Calculated properties

Compound & Symmetry & Method & Remark & Highest-frequency Γ mode without LO–TO splitting [cm⁻¹] \\
\hline
AlBN2 & Pmn21 & PET-OMAD-S (machine-learned potential) & without LO-TO splitting & 1012 \\